DFT results

Cd2Ge2AsP3 in C2 / DFT-r2SCAN (remark: signs depend on the cell's orientation) / ionic contribution to the clamped EO tensor element r61 -0.40 pm/V / ionic contribution to the clamped EO tensor element r43 0.47 pm/V / ionic contribution to the clamped EO tensor element r12 -0.41 pm/V / ionic contribution to the clamped EO tensor element r32 0.42 pm/V / ionic contribution to the clamped EO tensor element r41 0.14 pm/V / ionic contribution to the clamped EO tensor element r52 0.25 pm/V
HgAl2S4 in I-4 / DFT-r2SCAN (remark: signs depend on the cell's orientation) / ionic contribution to the clamped EO tensor element r41 -2.28 pm/V / ionic contribution to the clamped EO tensor element r63 -2.43 pm/V / ionic contribution to the clamped EO tensor element r51 0.60 pm/V / ionic contribution to the clamped EO tensor element r13 0.20 pm/V
NaSbP2S6 in P21 / DFT-r2SCAN (remark: signs depend on the cell's orientation) / ionic contribution to the clamped EO tensor element r22 -6.77 pm/V / ionic contribution to the clamped EO tensor element r12 -7.97 pm/V / ionic contribution to the clamped EO tensor element r61 -4.07 pm/V / ionic contribution to the clamped EO tensor element r52 3.93 pm/V / ionic contribution to the clamped EO tensor element r41 1.94 pm/V / ionic contribution to the clamped EO tensor element r43 -1.74 pm/V
CsTbSiS4 in P212121 / r2SCAN and r2SCAN+rVV10 (remark: signs depend on the cell's orientation) / ionic contribution to the clamped EO tensor element r52 0.53 pm/V / ionic contribution to the clamped EO tensor element r63 0.16 pm/V / ionic contribution to the clamped EO tensor element r41 0.11 pm/V
Hg3Se2Cl2 in I213 / r2SCAN and r2SCAN+rVV10 (remark: signs depend on the cell's orientation) / ionic contribution to the clamped EO tensor element r41 2.24 pm/V
Ge2P2S6 in Pc / r2SCAN and r2SCAN+rVV10 (remark: signs depend on the cell's orientation) / ionic contribution to the clamped EO tensor element r21 -9.71 pm/V / ionic contribution to the clamped EO tensor element r11 -5.89 pm/V / ionic contribution to the clamped EO tensor element r62 -2.66 pm/V / ionic contribution to the clamped EO tensor element r33 -2.21 pm/V / ionic contribution to the clamped EO tensor element r23 2.63 pm/V / ionic contribution to the clamped EO tensor element r51 -1.30 pm/V
BaSrCu2Se2F2 in P4mm / DFT-r2SCAN (remark: signs depend on the cell's orientation) / ionic contribution to the clamped EO tensor element r13 1.16 pm/V / ionic contribution to the clamped EO tensor element r33 -1.12 pm/V / ionic contribution to the clamped EO tensor element r51 -0.52 pm/V
half-Heusler ZrRhBi / DFT-r2SCAN (remark: signs depend on the cell's orientation) / ionic contribution to the clamped EO tensor element r41 -1.35 pm/V
CaAu2GeSe2S2 in C2 / r2SCAN and r2SCAN+rVV10 (remark: signs depend on the cell's orientation) / ionic contribution to the clamped EO tensor element r12 0.32 pm/V / ionic contribution to the clamped EO tensor element r41 1.10 pm/V / ionic contribution to the clamped EO tensor element r63 -0.98 pm/V / ionic contribution to the clamped EO tensor element r43 -0.12 pm/V / ionic contribution to the clamped EO tensor element r32 -0.07 pm/V / ionic contribution to the clamped EO tensor element r22 -0.05 pm/V
Zn3InAlO6 in R3m / DFT-r2SCAN (remark: signs depend on the cell's orientation) / ionic contribution to the clamped EO tensor element r33 0.19 pm/V / ionic contribution to the clamped EO tensor element r22 -0.24 pm/V / ionic contribution to the clamped EO tensor element r13 0.06 pm/V / ionic contribution to the clamped EO tensor element r51 0.03 pm/V
Tb3CuSnS7 in P63 / DFT-r2SCAN (remark: signs depend on the cell's orientation) / ionic contribution to the clamped EO tensor element r33 0.90 pm/V / ionic contribution to the clamped EO tensor element r51 -0.90 pm/V / ionic contribution to the clamped EO tensor element r13 -0.61 pm/V / ionic contribution to the clamped EO tensor element r41 -0.06 pm/V
Ag2Al2Te3S in C2 / r2SCAN and r2SCAN+rVV10 (remark: signs depend on the cell's orientation) / ionic contribution to the clamped EO tensor element r43 -0.70 pm/V / ionic contribution to the clamped EO tensor element r63 -0.60 pm/V / ionic contribution to the clamped EO tensor element r12 0.77 pm/V / ionic contribution to the clamped EO tensor element r32 -0.27 pm/V / ionic contribution to the clamped EO tensor element r52 -0.28 pm/V / ionic contribution to the clamped EO tensor element r41 -0.24 pm/V